Computed values

Tc + W system (two neutral atoms in free space), lowest-energy electronic state found
functional: scalar-relativistic r²SCAN
energy of the next electron configuration found above the lowest (0.35 Å apart): 0.13 eV
energy of the next electron configuration found above the lowest (0.4 Å apart): 0.10 eV
energy of the next electron configuration found above the lowest (0.45 Å apart): 0.12 eV
energy of the next electron configuration found above the lowest (0.5 Å apart): 0.25 eV
energy of the next electron configuration found above the lowest (0.6 Å apart): 0.79 eV
energy of the next electron configuration found above the lowest (0.7 Å apart): 0.39 eV

an isolated pair of neutral Sr and W atoms, lowest electronic state found
functional: scalar-relativistic r²SCAN
energy of the next electron configuration found above the lowest (1.5 Å apart): 0.37 eV
energy of the next electron configuration found above the lowest (1.6 Å apart): 0.68 eV
energy of the next electron configuration found above the lowest (1.8 Å apart): 0.62 eV
energy of the next electron configuration found above the lowest (2 Å apart): 0.08 eV
energy of the next electron configuration found above the lowest (2.2 Å apart): 0.35 eV
energy of the next electron configuration found above the lowest (2.4 Å apart): 0.14 eV

Sc + Au system (two neutral atoms in free space), lowest-energy electronic state found
functional: scalar-relativistic r²SCAN
energy of the next electron configuration found above the lowest (2 Å apart): 0.04 eV
energy of the next electron configuration found above the lowest (2.2 Å apart): 0.28 eV

an isolated pair of neutral Br and Kr atoms, lowest electronic state found
functional: scalar-relativistic r²SCAN
energy of the next electron configuration found above the lowest (0.5 Å apart): 0.93 eV
energy of the next electron configuration found above the lowest (0.6 Å apart): 0.45 eV
energy of the next electron configuration found above the lowest (0.7 Å apart): 0.93 eV
energy of the next electron configuration found above the lowest (1 Å apart): 0.32 eV
energy of the next electron configuration found above the lowest (1.1 Å apart): 0.31 eV
energy of the next electron configuration found above the lowest (1.2 Å apart): 0.85 eV

an isolated pair of neutral K and Xe atoms, lowest electronic state found
functional: scalar-relativistic r²SCAN
energy of the next electron configuration found above the lowest (0.3 Å apart): 0.16 eV
energy of the next electron configuration found above the lowest (0.8 Å apart): 0.37 eV
energy of the next electron configuration found above the lowest (1 Å apart): 0.55 eV
energy of the next electron configuration found above the lowest (1.1 Å apart): 0.36 eV
energy of the next electron configuration found above the lowest (1.2 Å apart): 0.67 eV
energy of the next electron configuration found above the lowest (1.3 Å apart): 0.32 eV

Tc + Sn system (two neutral atoms in free space), lowest-energy electronic state found
functional: scalar-relativistic r²SCAN
energy of the next electron configuration found above the lowest (1.4 Å apart): 0.85 eV
energy of the next electron configuration found above the lowest (1.5 Å apart): 0.12 eV
energy of the next electron configuration found above the lowest (1.6 Å apart): 0.39 eV
energy of the next electron configuration found above the lowest (1.8 Å apart): 0.28 eV
energy of the next electron configuration found above the lowest (2 Å apart): 0.64 eV

an isolated pair of neutral Ti and I atoms, lowest electronic state found
functional: scalar-relativistic r²SCAN
energy of the next electron configuration found above the lowest (1 Å apart): 0.01 eV
energy of the next electron configuration found above the lowest (1.1 Å apart): 0.70 eV
energy of the next electron configuration found above the lowest (1.2 Å apart): 0.64 eV
energy of the next electron configuration found above the lowest (1.3 Å apart): 0.05 eV
energy of the next electron configuration found above the lowest (1.4 Å apart): 0.49 eV
energy of the next electron configuration found above the lowest (1.5 Å apart): 0.28 eV

an isolated pair of neutral Tc and Bi atoms, lowest electronic state found
functional: scalar-relativistic r²SCAN
energy of the next electron configuration found above the lowest (0.4 Å apart): 0.34 eV
energy of the next electron configuration found above the lowest (0.45 Å apart): 0.03 eV
energy of the next electron configuration found above the lowest (0.5 Å apart): 0.79 eV
energy of the next electron configuration found above the lowest (0.6 Å apart): 0.71 eV
energy of the next electron configuration found above the lowest (1 Å apart): 0.08 eV
energy of the next electron configuration found above the lowest (1.1 Å apart): 0.53 eV

an isolated pair of neutral Si and K atoms, lowest electronic state found
functional: scalar-relativistic r²SCAN
energy of the next electron configuration found above the lowest (0.8 Å apart): 0.85 eV
energy of the next electron configuration found above the lowest (0.9 Å apart): 0.74 eV
energy of the next electron configuration found above the lowest (1 Å apart): 0.22 eV
energy of the next electron configuration found above the lowest (1.8 Å apart): 0.83 eV
energy of the next electron configuration found above the lowest (2 Å apart): 0.15 eV
energy of the next electron configuration found above the lowest (2.2 Å apart): 0.51 eV

an isolated pair of neutral H and Re atoms, lowest electronic state found
functional: scalar-relativistic r²SCAN
energy of the next electron configuration found above the lowest (0.3 Å apart): 0.53 eV
energy of the next electron configuration found above the lowest (0.35 Å apart): 0.63 eV
energy of the next electron configuration found above the lowest (0.4 Å apart): 0.73 eV
energy of the next electron configuration found above the lowest (0.45 Å apart): 0.79 eV
energy of the next electron configuration found above the lowest (0.5 Å apart): 0.81 eV
energy of the next electron configuration found above the lowest (0.6 Å apart): 0.79 eV

Si + Fe system (two neutral atoms in free space), lowest-energy electronic state found
functional: scalar-relativistic r²SCAN
energy of the next electron configuration found above the lowest (1.8 Å apart): 0.10 eV
energy of the next electron configuration found above the lowest (2 Å apart): 0.11 eV

an isolated pair of neutral Nb and Hg atoms, lowest electronic state found
functional: scalar-relativistic r²SCAN
energy of the next electron configuration found above the lowest (0.4 Å apart): 0.26 eV
energy of the next electron configuration found above the lowest (0.45 Å apart): 0.68 eV
energy of the next electron configuration found above the lowest (0.5 Å apart): 0.54 eV
energy of the next electron configuration found above the lowest (0.6 Å apart): 0.09 eV
energy of the next electron configuration found above the lowest (0.7 Å apart): 0.33 eV
energy of the next electron configuration found above the lowest (0.8 Å apart): 0.09 eV

Ge + Lu system (two neutral atoms in free space), lowest-energy electronic state found
functional: scalar-relativistic r²SCAN
energy of the next electron configuration found above the lowest (1.8 Å apart): 0.86 eV
energy of the next electron configuration found above the lowest (2 Å apart): 0.10 eV
energy of the next electron configuration found above the lowest (2.2 Å apart): 0.36 eV
energy of the next electron configuration found above the lowest (2.4 Å apart): 0.02 eV

Cr + Lu system (two neutral atoms in free space), lowest-energy electronic state found
functional: scalar-relativistic r²SCAN
energy of the next electron configuration found above the lowest (0.7 Å apart): 0.95 eV
energy of the next electron configuration found above the lowest (1.1 Å apart): 0.56 eV
energy of the next electron configuration found above the lowest (1.3 Å apart): 0.70 eV
energy of the next electron configuration found above the lowest (1.4 Å apart): 0.53 eV
energy of the next electron configuration found above the lowest (1.5 Å apart): 0.11 eV
energy of the next electron configuration found above the lowest (1.6 Å apart): 0.71 eV

an isolated pair of neutral Sb atoms, lowest electronic state found
functional: scalar-relativistic r²SCAN
energy of the next electron configuration found above the lowest (0.6 Å apart): 0.33 eV
energy of the next electron configuration found above the lowest (0.7 Å apart): 0.58 eV
energy of the next electron configuration found above the lowest (0.8 Å apart): 0.26 eV
energy of the next electron configuration found above the lowest (0.9 Å apart): 0.53 eV

an isolated pair of neutral Ni and Cs atoms, lowest electronic state found
functional: scalar-relativistic r²SCAN
energy of the next electron configuration found above the lowest (2.2 Å apart): 0.43 eV

Hf + W system (two neutral atoms in free space), lowest-energy electronic state found
functional: scalar-relativistic r²SCAN
energy of the next electron configuration found above the lowest (0.4 Å apart): 0.56 eV
energy of the next electron configuration found above the lowest (0.45 Å apart): 0.32 eV
energy of the next electron configuration found above the lowest (0.5 Å apart): 0.03 eV
energy of the next electron configuration found above the lowest (1.5 Å apart): 0.49 eV
energy of the next electron configuration found above the lowest (1.6 Å apart): 0.28 eV
energy of the next electron configuration found above the lowest (2 Å apart): 0.29 eV

Ca + Ga system (two neutral atoms in free space), lowest-energy electronic state found
functional: scalar-relativistic r²SCAN
energy of the next electron configuration found above the lowest (1.6 Å apart): 0.09 eV
energy of the next electron configuration found above the lowest (1.8 Å apart): 0.31 eV
energy of the next electron configuration found above the lowest (2 Å apart): 0.75 eV
energy of the next electron configuration found above the lowest (2.4 Å apart): 0.55 eV
energy of the next electron configuration found above the lowest (2.6 Å apart): 0.18 eV

an isolated pair of neutral Si and Co atoms, lowest electronic state found
functional: scalar-relativistic r²SCAN
energy of the next electron configuration found above the lowest (1.3 Å apart): 0.62 eV
energy of the next electron configuration found above the lowest (1.4 Å apart): 0.28 eV
energy of the next electron configuration found above the lowest (1.5 Å apart): 0.15 eV
energy of the next electron configuration found above the lowest (1.6 Å apart): 0.39 eV
energy of the next electron configuration found above the lowest (1.8 Å apart): 0.52 eV
energy of the next electron configuration found above the lowest (2 Å apart): 0.47 eV

C + Mo system (two neutral atoms in free space), lowest-energy electronic state found
functional: scalar-relativistic r²SCAN
energy of the next electron configuration found above the lowest (1.3 Å apart): 0.70 eV
energy of the next electron configuration found above the lowest (1.4 Å apart): 0.59 eV
energy of the next electron configuration found above the lowest (1.5 Å apart): 0.54 eV

O + Zr system (two neutral atoms in free space), lowest-energy electronic state found
functional: scalar-relativistic r²SCAN
energy of the next electron configuration found above the lowest (0.3 Å apart): 0.39 eV
energy of the next electron configuration found above the lowest (0.35 Å apart): 0.05 eV
energy of the next electron configuration found above the lowest (0.4 Å apart): 0.20 eV
energy of the next electron configuration found above the lowest (0.45 Å apart): 0.40 eV
energy of the next electron configuration found above the lowest (0.5 Å apart): 0.45 eV
energy of the next electron configuration found above the lowest (0.6 Å apart): 0.04 eV

an isolated pair of neutral Y and Ru atoms, lowest electronic state found
functional: scalar-relativistic r²SCAN
energy of the next electron configuration found above the lowest (1.8 Å apart): 1 eV
energy of the next electron configuration found above the lowest (2 Å apart): 0.16 eV

Fe + Pd system (two neutral atoms in free space), lowest-energy electronic state found
functional: scalar-relativistic r²SCAN
energy of the next electron configuration found above the lowest (0.8 Å apart): 0.81 eV
energy of the next electron configuration found above the lowest (0.9 Å apart): 0.69 eV
energy of the next electron configuration found above the lowest (1 Å apart): 0.42 eV
energy of the next electron configuration found above the lowest (1.1 Å apart): 0.14 eV
energy of the next electron configuration found above the lowest (1.2 Å apart): 0.10 eV
energy of the next electron configuration found above the lowest (1.3 Å apart): 0.04 eV

an isolated pair of neutral Sc and Nb atoms, lowest electronic state found
functional: scalar-relativistic r²SCAN
energy of the next electron configuration found above the lowest (2 Å apart): 0.27 eV

Ca + Lu system (two neutral atoms in free space), lowest-energy electronic state found
functional: scalar-relativistic r²SCAN
energy of the next electron configuration found above the lowest (0.9 Å apart): 0.66 eV
energy of the next electron configuration found above the lowest (1 Å apart): 0.89 eV
energy of the next electron configuration found above the lowest (1.1 Å apart): 0.12 eV
energy of the next electron configuration found above the lowest (1.2 Å apart): 0.39 eV
energy of the next electron configuration found above the lowest (1.3 Å apart): 0.09 eV
energy of the next electron configuration found above the lowest (1.4 Å apart): 0.44 eV

Si + Ca system (two neutral atoms in free space), lowest-energy electronic state found
functional: scalar-relativistic r²SCAN
energy of the next electron configuration found above the lowest (0.15 Å apart): 0.50 eV
energy of the next electron configuration found above the lowest (0.2 Å apart): 0.65 eV
energy of the next electron configuration found above the lowest (0.25 Å apart): 0.48 eV
energy of the next electron configuration found above the lowest (0.3 Å apart): 0.07 eV
energy of the next electron configuration found above the lowest (0.7 Å apart): 0.57 eV
energy of the next electron configuration found above the lowest (0.8 Å apart): 0.75 eV

an isolated pair of neutral Kr and Te atoms, lowest electronic state found
functional: scalar-relativistic r²SCAN
energy of the next electron configuration found above the lowest (2.6 Å apart): 0.03 eV
energy of the next electron configuration found above the lowest (2.8 Å apart): 0.51 eV
energy of the next electron configuration found above the lowest (3 Å apart): 0.57 eV
energy of the next electron configuration found above the lowest (3.25 Å apart): 0.31 eV
energy of the next electron configuration found above the lowest (3.5 Å apart): 0.16 eV
energy of the next electron configuration found above the lowest (3.75 Å apart): 0.08 eV

Ta + Ir system (two neutral atoms in free space), lowest-energy electronic state found
functional: scalar-relativistic r²SCAN
energy of the next electron configuration found above the lowest (1 Å apart): 0.54 eV
energy of the next electron configuration found above the lowest (1.1 Å apart): 0.33 eV
energy of the next electron configuration found above the lowest (1.2 Å apart): 0.03 eV
energy of the next electron configuration found above the lowest (1.3 Å apart): 0.07 eV
energy of the next electron configuration found above the lowest (1.4 Å apart): 0.06 eV
energy of the next electron configuration found above the lowest (1.5 Å apart): 0.03 eV

Na + Ag system (two neutral atoms in free space), lowest-energy electronic state found
functional: scalar-relativistic r²SCAN
energy of the next electron configuration found above the lowest (0.5 Å apart): 0.57 eV
energy of the next electron configuration found above the lowest (0.8 Å apart): 0.95 eV
energy of the next electron configuration found above the lowest (0.9 Å apart): 0.52 eV
energy of the next electron configuration found above the lowest (1 Å apart): 0.05 eV
energy of the next electron configuration found above the lowest (1.1 Å apart): 0.24 eV
energy of the next electron configuration found above the lowest (1.2 Å apart): 0.75 eV

an isolated pair of neutral V and Mn atoms, lowest electronic state found
functional: scalar-relativistic r²SCAN
energy of the next electron configuration found above the lowest (0.2 Å apart): 0.43 eV
energy of the next electron configuration found above the lowest (0.35 Å apart): 0.24 eV
energy of the next electron configuration found above the lowest (0.4 Å apart): 0.68 eV
energy of the next electron configuration found above the lowest (0.5 Å apart): 0.16 eV
energy of the next electron configuration found above the lowest (1.2 Å apart): 0.96 eV
energy of the next electron configuration found above the lowest (1.3 Å apart): 0.99 eV

Co + Rh system (two neutral atoms in free space), lowest-energy electronic state found
functional: scalar-relativistic r²SCAN
energy of the next electron configuration found above the lowest (0.35 Å apart): 0.30 eV
energy of the next electron configuration found above the lowest (0.4 Å apart): 0.56 eV
energy of the next electron configuration found above the lowest (0.45 Å apart): 0.57 eV
energy of the next electron configuration found above the lowest (0.5 Å apart): 0.49 eV
energy of the next electron configuration found above the lowest (0.6 Å apart): 0.81 eV
energy of the next electron configuration found above the lowest (0.7 Å apart): 0.82 eV

Si + Hf system (two neutral atoms in free space), lowest-energy electronic state found
functional: scalar-relativistic r²SCAN
energy of the next electron configuration found above the lowest (1.8 Å apart): 0.05 eV
energy of the next electron configuration found above the lowest (2 Å apart): 0.28 eV
energy of the next electron configuration found above the lowest (2.2 Å apart): 0.06 eV